Calculated properties

According to r2SCAN+rVV10, cubic Pt(111) on trigonal PtSe2(0001) has a work of separation of 1.61 J/m², a shortest distance across of 2.37 Å and a contact potential of 0.865 eV. At the r2SCAN+rVV10 level, R-3m Ti5Al2C3(0001) on F-43m InSb(111)A (remark: this method failed a lab check: work of separation) shows a work of separation of 3.01 J/m². At the r2SCAN+rVV10 level, cubic Ir3Ge7(110) on orthorhombic Mg2PN3(100) (remark: this method failed a lab check: work of separation) shows a work of separation of 1.49 J/m². At the r2SCAN+rVV10 level, Im-3m Ta(110) on P-3m1 CaZn2As2(0001) (remark: this method failed a lab check: work of separation) shows a work of separation of 2.37 J/m². According to r2SCAN+rVV10, monoclinic Ta2O5(111) on monoclinic SrGeO3(10-1) has a work of separation of 1.05 J/m², a shortest distance across of 1.93 Å and an interface dipole of 0.919 eV. At the r2SCAN+rVV10 level, tetragonal HfSiS(001) on rhombohedral KErS2(10-14) (remark: this method failed a lab check: work of separation) shows a work of separation of 0.391 J/m². According to r2SCAN+rVV10, hexagonal Hf5Ge3(0001) on cubic CaF2(111) (remark: this method failed a lab check: work of separation) has a work of separation of 0.926 J/m². At the r2SCAN+rVV10 level, Fm-3m Pt(100) on Fm-3m ErAs(100) shows a work of separation of 3.35 J/m², a shortest distance across of 2.71 Å and a contact potential of 1.65 eV. At the r2SCAN+rVV10 level, cubic ZnTe(110) on cubic CuI(110) shows a work of separation of 0.702 J/m², a shortest distance across of 2.51 Å and an interface dipole of 0.0123 eV. At the r2SCAN+rVV10 level, Ibam Ba2ZnSb2(011) on P63/mmc MoS2(0001) shows a work of separation of 0.414 J/m², a shortest distance across of 2.59 Å and an interface dipole of -0.775 eV. At the r2SCAN+rVV10 level, tetragonal AlGaAs2(100) [zincblende (110)] on cubic BaSnO3(100), coincidence cell 3 shows a work of separation of 1.62 J/m², a shortest distance across of 1.79 Å and an interface dipole of 1.29 eV. According to r2SCAN+rVV10, hexagonal InN(10-10) on rhombohedral La4Ti3O12(10-14) has a work of separation of 1.37 J/m², a shortest distance across of 2.11 Å and an interface dipole of 0.644 eV. According to r2SCAN+rVV10, cubic Li(110) on hexagonal Ti2AlC(0001) has a work of separation of 2.07 J/m², a shortest distance across of 2.76 Å and a contact potential of -1.57 eV. According to r2SCAN+rVV10, hexagonal BaAgSb(10-12) on hexagonal MoTe2(0001), coincidence cell 2 has a work of separation of 0.540 J/m², a shortest distance across of 2.98 Å and an interface dipole of -0.585 eV. According to r2SCAN+rVV10, R-3m NaScO2(0001) on P63/mmc MoSe2(0001) has a work of separation of 0.362 J/m², a shortest distance across of 3.10 Å and an interface dipole of -1.60 eV. According to r2SCAN+rVV10, tetragonal La2Pd2O5(100) on rhombohedral Al4C3(0001) has a work of separation of 1.16 J/m², a shortest distance across of 1.80 Å and an interface dipole of -0.589 eV. At the r2SCAN+rVV10 level, tetragonal TiAl3(001) on cubic Ir(100), coincidence cell 2 shows a work of separation of 5.92 J/m², a shortest distance across of 2.36 Å and a contact potential of -1.37 eV. According to r2SCAN+rVV10, tetragonal La2BiO2(103) on hexagonal Mg(0001) has a work of separation of 1.00 J/m², a shortest distance across of 2.00 Å and a contact potential of -0.350 eV. At the r2SCAN+rVV10 level, orthorhombic PtSi(101) on monoclinic CuAl(11-2) shows a work of separation of 2.60 J/m², a shortest distance across of 2.35 Å and a contact potential of 0.698 eV. At the r2SCAN+rVV10 level, cubic ThGe(100) on cubic ThSe(100) shows a work of separation of 2.04 J/m², a shortest distance across of 3.01 Å and a contact potential of 1.07 eV. At the r2SCAN+rVV10 level, tetragonal In(101) on hexagonal SrPd5(10-10) shows a work of separation of 3.29 J/m², a shortest distance across of 2.61 Å and a contact potential of -1.37 eV. According to r2SCAN+rVV10, cubic YZn(100) on tetragonal Pa(101), coincidence cell 3 has a work of separation of 2.64 J/m², a shortest distance across of 2.79 Å and a contact potential of 0.807 eV. At the r2SCAN+rVV10 level, trigonal PtTe2(0001) on cubic ThTe(110), coincidence cell 2 shows a work of separation of 1.21 J/m², a shortest distance across of 3.15 Å and a contact potential of 1.87 eV. At the r2SCAN+rVV10 level, cubic TaIr3(111) on rhombohedral Sb(0001), coincidence cell 2 shows a work of separation of 2.05 J/m², a shortest distance across of 2.54 Å and a contact potential of 1.01 eV.